Relaxed structures from a DFT study of Be on Al's site at the Al core of the perfect 60° dislocation in AlAs (F-43m)

They can include metastable forms and reference structures, such as a clean host or a free molecule. Learned potentials proposed many of the starting structures, and made any amorphous part.

The defect in the dipole's cell (Al287As288Be, net moment 1 μB), relaxed in r2SCAN:
576
Lattice="18.933 -19.7561 -0.9002 22.6942 19.7561 0.4501 0 0 16.0645" pbc="T T T"
As 24.862 -0.427 -0.252
Al 27.106 0.479 -0.27
As 23.033 -3.702 -0.016
Al 18.335 -2.871 -0.027
Al 25.342 -2.862 -0.009
As 20.888 -6.989 0.148
Al 23.197 -6.167 0.12
As 16.093 -3.744 0.069
As 30.347 -3.445 0.145
As 20.658 -16.875 0.215
Al 23.034 -16.039 0.21
As 23.203 -13.569 0.232
Al 25.564 -12.775 0.242
As 25.62 -10.281 0.214
Al 20.943 -9.453 0.214
Al 27.963 -9.446 0.247
As 27.971 -6.924 0.177
Al 16.27 -6.187 0.22
Al 30.307 -6.005 0.235
Al 16.13 -16.05 0.274
As 16.288 -13.595 0.332
Al 18.594 -12.747 0.266
As 18.637 -10.288 0.266
Al 14.072 -9.484 0.391
As 14.012 -7.058 0.399
Al 11.623 -3.008 0.428
Al 32.861 -2.781 0.445
As 11.116 -0.628 0.355
As 11.784 -10.3 0.518
Al 9.461 -6.375 0.629
As 40.455 -0.437 0.62
As 7.141 -7.06 0.737
As 33.493 -0.36 0.69
Al 35.926 0.449 0.657
As 9.449 -3.991 0.758
As 36.51 2.859 0.788
Al 5.162 -2.842 0.892
Al 32.193 3.962 0.937
Al 34.491 7.046 0.904
As 32.171 6.357 1.006
As 5.738 -0.427 1.086
Al 8.18 0.34 1.084
Al 1.205 0.447 1.059
As 8.852 2.757 1.134
As 29.982 3.037 1.093
Al 29.846 10.285 1.114
Al 11.359 3.46 1.247
As 11.332 6.009 1.228
Al 27.592 7.073 1.186
As 13.674 9.452 1.239
As 27.547 9.497 1.208
As 25.335 6.185 1.302
Al 13.664 6.931 1.296
As 20.684 9.448 1.33
Al 16.02 10.276 1.308
Al 22.991 10.289 1.302
As 23.047 12.749 1.333
As 16.086 12.765 1.311
Al 25.353 13.608 1.292
As 16.254 2.843 1.424
Al 25.475 3.738 1.363
As 18.415 6.153 1.367
Al 20.725 6.984 1.359
Al 18.446 13.568 1.352
As 18.646 16.034 1.415
As 25.533 16.062 1.375
Al 21.024 16.883 1.42
As 14.417 -0.524 1.524
As 23.231 2.858 1.462
Al 18.564 3.686 1.454
Al 16.662 0.391 1.628
As 21.374 -0.436 1.716
Al 23.642 0.42 1.707
As 28.45 -0.306 1.753
Be 30.155 0.995 1.751
As 19.524 -3.711 2.002
As 26.642 -3.635 2.037
Al 21.805 -2.875 1.963
As 24.412 -6.969 2.142
Al 19.709 -6.166 2.148
Al 14.918 -2.912 2.057
Al 28.985 -2.731 2.087
Al 19.545 -16.035 2.23
Al 22.054 -12.74 2.24
As 22.111 -10.27 2.223
Al 24.441 -9.45 2.213
As 17.427 -7.01 2.227
Al 26.739 -6.122 2.163
As 17.209 -16.904 2.269
As 19.724 -13.574 2.267
As 29.124 -10.327 2.271
Al 17.494 -9.459 2.279
As 31.481 -6.894 2.272
Al 15.191 -12.739 2.353
As 15.206 -10.301 2.385
Al 12.865 -6.262 2.423
Al 33.86 -6.136 2.412
As 12.739 -3.845 2.417
Al 10.633 -9.533 2.547
As 34.015 -3.65 2.462
Al 36.452 -2.87 2.524
As 10.605 -7.13 2.612
As 36.98 -0.439 2.65
Al 39.372 0.424 2.633
Al 32.584 0.771 2.678
Al 6.052 -6.214 2.767
Al 8.445 -3.104 2.803
Al 35.516 3.789 2.816
As 6.131 -3.78 2.876
As 33.206 3.1 2.939
As 35.588 6.215 2.896
Al 31.03 7.107 3.04
As 9.011 -0.731 3.108
As 2.285 -0.411 3.059
Al 4.669 0.442 3.091
As 5.238 2.872 3.115
Al 7.675 3.627 3.138
Al 28.809 3.865 3.103
As 30.998 9.515 3.101
As 7.787 6.12 3.155
As 28.751 6.283 3.168
Al 10.161 6.9 3.219
Al 12.509 10.329 3.229
Al 26.415 10.314 3.229
As 12.665 2.731 3.286
As 14.887 6.129 3.324
Al 24.18 7.008 3.313
As 17.194 9.446 3.323
As 24.13 9.459 3.302
Al 19.525 10.27 3.339
As 26.442 12.752 3.284
Al 13.132 0.266 3.433
As 26.626 2.902 3.371
Al 14.993 3.642 3.395
As 21.896 6.16 3.37
Al 17.218 6.967 3.363
As 19.592 12.738 3.356
Al 21.923 13.579 3.35
As 22.126 16.039 3.417
Al 24.465 16.914 3.397
As 19.775 2.86 3.484
Al 22.057 3.703 3.454
As 17.891 -0.439 3.68
As 24.872 -0.424 3.742
Al 20.162 0.413 3.684
Al 27.114 0.495 3.664
As 23.034 -3.701 3.999
Al 18.335 -2.871 3.988
Al 25.343 -2.86 4
Al 23.198 -6.166 4.135
As 16.093 -3.744 4.085
As 20.658 -16.876 4.229
Al 23.035 -16.039 4.224
As 23.203 -13.569 4.247
As 25.621 -10.281 4.229
Al 20.943 -9.452 4.229
As 20.889 -6.989 4.163
As 27.972 -6.923 4.192
Al 16.27 -6.187 4.235
As 30.348 -3.439 4.164
Al 16.129 -16.051 4.288
As 16.287 -13.596 4.348
Al 25.564 -12.775 4.257
Al 18.593 -12.747 4.282
As 18.637 -10.288 4.282
Al 27.964 -9.444 4.262
Al 30.308 -6 4.253
Al 14.072 -9.484 4.408
As 14.012 -7.057 4.415
Al 11.624 -3.008 4.444
As 11.116 -0.628 4.372
As 11.784 -10.299 4.535
Al 32.861 -2.757 4.455
Al 9.462 -6.374 4.645
As 40.458 -0.438 4.626
As 33.443 -0.322 4.676
Al 35.897 0.452 4.651
As 7.141 -7.059 4.753
As 9.45 -3.991 4.774
As 36.509 2.857 4.805
Al 5.162 -2.842 4.908
Al 34.49 7.047 4.926
Al 32.176 3.958 4.994
As 32.171 6.356 5.031
As 5.738 -0.427 5.102
Al 8.181 0.34 5.1
Al 1.206 0.446 5.071
As 8.853 2.757 5.15
As 29.928 3.112 5.112
Al 29.846 10.285 5.129
As 11.332 6.009 5.245
Al 27.59 7.072 5.188
As 27.547 9.497 5.218
Al 11.359 3.461 5.263
As 25.335 6.184 5.316
Al 13.664 6.931 5.312
As 20.684 9.448 5.346
As 13.675 9.453 5.256
Al 16.021 10.276 5.323
Al 22.992 10.289 5.317
As 23.047 12.748 5.349
As 16.087 12.766 5.324
Al 25.353 13.608 5.307
As 16.254 2.843 5.44
Al 25.472 3.738 5.375
As 18.415 6.153 5.383
Al 20.725 6.984 5.375
Al 18.448 13.568 5.366
As 18.647 16.034 5.425
As 25.533 16.062 5.391
Al 21.025 16.882 5.433
As 14.417 -0.524 5.54
As 23.228 2.858 5.474
Al 18.564 3.686 5.469
Al 16.662 0.391 5.643
As 21.376 -0.436 5.726
Al 23.644 0.422 5.706
As 28.271 -0.371 5.755
As 19.524 -3.711 6.018
Al 21.805 -2.876 5.977
As 26.625 -3.656 6.054
Al 14.918 -2.912 6.073
Al 28.968 -2.767 6.109
Al 30.227 0.939 6.109
Al 19.546 -16.036 6.244
As 22.109 -10.273 6.239
Al 24.439 -9.456 6.229
As 17.428 -7.009 6.243
As 24.405 -6.977 6.158
Al 19.709 -6.166 6.164
Al 26.732 -6.137 6.179
As 17.211 -16.904 6.281
As 19.724 -13.575 6.282
Al 22.053 -12.742 6.256
As 29.125 -10.326 6.287
Al 17.495 -9.458 6.295
As 31.483 -6.891 6.287
Al 15.194 -12.737 6.371
As 15.208 -10.3 6.401
Al 12.865 -6.261 6.44
Al 33.861 -6.131 6.423
As 12.74 -3.844 6.434
As 34.022 -3.642 6.464
Al 36.458 -2.867 6.535
Al 10.633 -9.53 6.565
As 10.605 -7.128 6.628
As 36.983 -0.436 6.638
Al 39.373 0.424 6.635
Al 6.052 -6.214 6.783
Al 8.445 -3.103 6.819
Al 32.638 0.71 6.804
Al 35.521 3.791 6.837
As 6.131 -3.78 6.892
As 35.594 6.216 6.914
As 33.23 3.071 6.962
As 9.011 -0.73 7.125
As 2.285 -0.411 7.073
Al 4.669 0.442 7.106
As 5.239 2.872 7.13
Al 28.776 3.919 7.132
Al 31.031 7.116 7.06
As 30.998 9.522 7.118
Al 7.675 3.628 7.154
As 7.787 6.121 7.171
As 28.739 6.324 7.191
Al 10.162 6.901 7.234
Al 12.51 10.331 7.245
Al 26.415 10.313 7.243
As 12.666 2.732 7.302
As 14.887 6.129 7.34
Al 24.18 7.008 7.329
As 17.195 9.447 7.338
As 24.13 9.459 7.318
As 26.442 12.752 7.299
Al 13.132 0.266 7.45
As 26.613 2.904 7.392
Al 14.995 3.642 7.411
As 21.896 6.159 7.386
Al 17.219 6.967 7.379
Al 19.526 10.27 7.355
As 19.592 12.739 7.371
Al 21.923 13.579 7.366
As 22.126 16.039 7.432
Al 24.465 16.914 7.413
As 19.774 2.86 7.499
Al 22.056 3.702 7.47
As 17.892 -0.439 7.695
Al 20.163 0.413 7.697
Al 27.045 0.488 7.71
As 24.822 -0.436 7.766
As 23.027 -3.707 8.016
Al 18.334 -2.872 8.004
Al 25.335 -2.868 8.018
As 16.093 -3.744 8.101
As 20.659 -16.875 8.243
Al 23.035 -16.039 8.24
As 25.621 -10.281 8.246
Al 20.943 -9.454 8.246
As 20.886 -6.991 8.18
As 27.974 -6.923 8.209
Al 23.195 -6.171 8.152
As 30.358 -3.431 8.182
Al 16.136 -16.051 8.305
As 23.203 -13.569 8.263
Al 25.564 -12.775 8.273
Al 18.595 -12.747 8.298
As 18.637 -10.289 8.298
Al 27.965 -9.445 8.279
Al 16.27 -6.187 8.252
Al 30.311 -5.998 8.269
As 16.291 -13.596 8.364
Al 14.072 -9.484 8.424
As 14.012 -7.058 8.431
As 11.117 -0.627 8.389
Al 11.624 -3.007 8.461
Al 32.896 -2.768 8.477
As 11.784 -10.3 8.551
As 40.456 -0.435 8.636
Al 9.462 -6.373 8.661
As 33.588 -0.373 8.739
Al 35.969 0.434 8.681
As 7.141 -7.057 8.77
As 9.45 -3.99 8.79
As 36.524 2.854 8.821
Al 5.16 -2.842 8.924
Al 34.49 7.046 8.941
Al 32.186 3.954 8.994
As 32.171 6.352 9.045
As 5.735 -0.427 9.118
Al 8.179 0.34 9.117
Al 1.204 0.446 9.084
As 29.922 3.128 9.113
Al 29.845 10.288 9.147
As 8.852 2.757 9.166
Al 27.58 7.088 9.216
As 27.543 9.509 9.24
Al 11.359 3.461 9.279
As 11.332 6.009 9.26
As 25.33 6.187 9.335
Al 13.665 6.931 9.328
As 13.675 9.453 9.271
Al 16.021 10.278 9.337
Al 22.993 10.289 9.335
As 16.086 12.768 9.337
Al 25.354 13.606 9.324
Al 25.462 3.741 9.396
As 18.416 6.153 9.399
Al 20.727 6.984 9.392
As 20.685 9.448 9.363
As 23.047 12.749 9.366
Al 18.447 13.57 9.381
As 18.648 16.037 9.439
As 25.532 16.061 9.407
Al 21.025 16.884 9.448
As 16.256 2.844 9.457
As 23.221 2.858 9.494
Al 18.567 3.686 9.487
As 14.419 -0.524 9.557
As 21.362 -0.439 9.748
Al 16.665 0.391 9.66
Al 23.624 0.421 9.736
As 28.267 -0.369 9.763
As 19.521 -3.713 10.035
Al 21.801 -2.878 9.995
Al 30.258 0.918 10.01
As 26.624 -3.657 10.07
Al 14.919 -2.912 10.089
Al 28.966 -2.766 10.121
Al 24.439 -9.457 10.245
As 24.405 -6.978 10.175
Al 19.708 -6.168 10.18
Al 26.732 -6.138 10.196
As 17.22 -16.903 10.299
Al 19.551 -16.035 10.261
As 19.726 -13.575 10.299
Al 22.055 -12.742 10.273
As 22.109 -10.273 10.256
As 29.125 -10.327 10.304
Al 17.494 -9.46 10.311
As 17.426 -7.011 10.26
As 31.483 -6.894 10.304
Al 15.194 -12.739 10.385
As 15.207 -10.301 10.417
Al 33.864 -6.141 10.444
As 12.74 -3.844 10.45
Al 12.865 -6.261 10.456
As 34.031 -3.66 10.492
Al 10.633 -9.53 10.58
As 10.605 -7.128 10.644
Al 36.466 -2.869 10.556
As 37.026 -0.445 10.676
Al 39.397 0.423 10.662
Al 6.051 -6.213 10.8
Al 8.444 -3.103 10.836
Al 32.654 0.695 10.776
Al 35.519 3.785 10.846
As 6.13 -3.779 10.909
As 35.594 6.212 10.927
As 33.228 3.063 10.968
As 9.011 -0.73 11.141
As 2.279 -0.409 11.09
Al 4.665 0.442 11.122
As 5.237 2.871 11.147
Al 28.773 3.914 11.148
Al 31.032 7.113 11.074
As 30.999 9.52 11.134
Al 7.673 3.627 11.171
As 7.786 6.12 11.187
As 28.74 6.321 11.206
As 12.666 2.732 11.318
Al 10.161 6.9 11.251
As 24.129 9.459 11.336
Al 12.509 10.329 11.261
Al 26.415 10.314 11.267
As 26.442 12.753 11.318
As 26.611 2.904 11.408
Al 14.994 3.642 11.427
As 14.888 6.129 11.356
As 21.896 6.16 11.405
Al 17.218 6.968 11.395
Al 24.18 7.008 11.351
As 17.194 9.448 11.354
Al 19.525 10.272 11.371
As 19.591 12.741 11.388
Al 21.922 13.581 11.382
As 22.123 16.042 11.449
Al 24.463 16.915 11.429
Al 13.133 0.266 11.465
As 19.777 2.86 11.52
Al 22.058 3.702 11.494
As 17.892 -0.439 11.715
Al 20.163 0.413 11.722
Al 27.051 0.492 11.73
As 24.827 -0.435 11.782
As 23.027 -3.707 12.032
Al 18.335 -2.872 12.021
Al 25.335 -2.868 12.036
As 16.093 -3.744 12.117
As 20.886 -6.991 12.196
As 27.974 -6.924 12.225
Al 23.195 -6.171 12.168
As 30.357 -3.432 12.194
As 20.659 -16.875 12.263
Al 16.137 -16.051 12.319
Al 23.035 -16.039 12.258
As 23.203 -13.569 12.28
Al 25.564 -12.775 12.29
Al 18.595 -12.747 12.314
As 18.637 -10.289 12.314
As 25.621 -10.282 12.262
Al 20.943 -9.454 12.262
Al 27.964 -9.446 12.295
Al 16.27 -6.187 12.268
Al 30.311 -5.999 12.285
As 16.291 -13.596 12.379
Al 14.072 -9.485 12.439
As 14.012 -7.058 12.447
As 11.117 -0.627 12.404
Al 11.624 -3.007 12.477
Al 32.894 -2.768 12.491
As 11.784 -10.301 12.566
Al 9.461 -6.374 12.677
As 33.581 -0.371 12.738
As 40.459 -0.436 12.67
Al 35.965 0.434 12.69
As 7.141 -7.057 12.785
As 9.45 -3.99 12.806
As 36.526 2.853 12.832
Al 5.16 -2.842 12.94
Al 32.187 3.949 13.001
Al 34.49 7.045 12.954
As 5.734 -0.426 13.134
Al 8.178 0.34 13.133
Al 1.207 0.446 13.108
As 29.923 3.129 13.125
As 32.173 6.348 13.058
As 8.851 2.757 13.182
Al 27.589 7.073 13.24
Al 29.845 10.288 13.162
Al 11.358 3.46 13.295
As 11.332 6.009 13.277
Al 13.664 6.931 13.344
As 13.675 9.452 13.287
As 27.547 9.498 13.259
Al 25.353 13.609 13.341
Al 25.478 3.736 13.425
As 18.415 6.154 13.415
As 25.335 6.182 13.354
Al 20.725 6.985 13.409
As 20.683 9.449 13.379
Al 16.021 10.275 13.356
Al 22.991 10.291 13.351
As 16.088 12.764 13.359
As 23.046 12.75 13.382
Al 18.447 13.568 13.401
As 25.531 16.063 13.424
As 16.255 2.844 13.473
As 23.233 2.858 13.516
Al 18.565 3.687 13.504
As 18.648 16.035 13.463
Al 21.025 16.884 13.469
As 14.418 -0.524 13.573
Al 16.663 0.392 13.677
As 21.377 -0.435 13.769
As 28.262 -0.373 13.782
Al 23.646 0.422 13.763
Al 21.805 -2.876 14.012
Al 30.246 0.92 14.02
As 19.524 -3.711 14.051
As 26.624 -3.658 14.086
Al 14.918 -2.912 14.106
Al 28.967 -2.767 14.134
As 24.404 -6.978 14.191
Al 19.709 -6.166 14.197
Al 26.731 -6.138 14.211
As 17.211 -16.903 14.319
Al 19.546 -16.036 14.279
As 19.724 -13.575 14.316
Al 22.054 -12.742 14.289
As 22.108 -10.273 14.272
As 29.124 -10.327 14.32
Al 17.495 -9.459 14.327
Al 24.438 -9.457 14.261
As 17.428 -7.009 14.276
As 31.482 -6.895 14.319
Al 15.195 -12.738 14.4
As 15.208 -10.3 14.433
Al 12.865 -6.262 14.472
Al 33.862 -6.139 14.462
As 12.74 -3.844 14.466
As 34.023 -3.654 14.514
Al 10.633 -9.531 14.595
Al 36.458 -2.87 14.576
As 10.605 -7.129 14.66
As 36.992 -0.439 14.706
Al 39.379 0.424 14.687
Al 6.052 -6.214 14.816
Al 32.64 0.704 14.76
As 6.131 -3.78 14.924
Al 8.444 -3.104 14.852
Al 35.522 3.789 14.855
As 35.595 6.214 14.941
As 33.235 3.064 14.976
As 2.284 -0.41 15.111
Al 4.668 0.442 15.14
Al 31.032 7.115 15.085
As 30.998 9.521 15.148
As 9.01 -0.731 15.156
As 5.238 2.872 15.164
Al 7.674 3.627 15.187
Al 28.811 3.883 15.198
As 7.786 6.12 15.204
As 28.751 6.297 15.23
As 12.665 2.731 15.334
Al 10.161 6.9 15.267
Al 12.51 10.328 15.277
Al 26.415 10.313 15.281
As 26.442 12.752 15.333
As 26.635 2.892 15.434
Al 14.993 3.642 15.443
As 14.887 6.129 15.373
As 21.896 6.16 15.42
Al 17.218 6.967 15.412
Al 24.18 7.009 15.365
As 17.194 9.446 15.372
As 24.129 9.46 15.351
Al 19.525 10.271 15.388
As 19.591 12.739 15.406
Al 21.922 13.58 15.4
Al 24.464 16.915 15.447
Al 13.132 0.266 15.481
As 19.776 2.86 15.534
Al 22.058 3.702 15.508
As 22.125 16.04 15.468
As 17.892 -0.438 15.73
Al 20.164 0.413 15.736
